LAK run on interstitial hydrogen in a stack of amorphous Al2O3 sandwiched between W(110) electrodes, 1.1 Å from the electrode's outer plane at interface 1, 8.8×10¹³ per cm² (remark: one site in one model; not checked against measurements) finished: defect formation energy at the electrode Fermi level, referenced to H2 molecules = -0.71 eV
r2SCAN+rVV10 run on wurtzite Al0.75Sc0.25N with Ga on 8.33% of the cation sites, (0001) film at 0% biaxial strain, one quasi-random Al32Sc12Ga4N48 cell (remark: the same calculation in HSE06 missed its lab check) finished: computed VBM–CBM gap (counting any defect levels) = 3.94 eV